First-principles data

Task: estimate the DFT-PBE result for AsCr$_2$P (space group #31) (uniaxial strain ε = +3% along [010]).
Answer: largest P–ligand distance in the first coordination shell 2.824 Å and ⟨ε$_⊥$⟩ -0.827 %

Q: What does DFT (LDA) give for GaAl5P3Sb3 (space group Cm) (+1% uniaxial strain along [010])?
A: The largest P–ligand distance in the first coordination shell is 2.464 Å and the ⟨ε$_⊥$⟩ is -0.249 %.

Task: estimate the DFT-PBE result for GaInP$_2$ (space group #8) (uniaxial strain ε = -0.75% along [100]).
Answer: largest P–ligand distance in the first coordination shell 2.566 Å and ⟨ε$_⊥$⟩ 0.193 %

Task: estimate the DFT-PBEsol result for CuMgP (space group #62) (+1% isotropic strain within the (100) plane).
Answer: largest P–ligand distance in the first coordination shell 2.758 Å and ε$_{zz}$ (z normal to the (100) plane) -0.585 %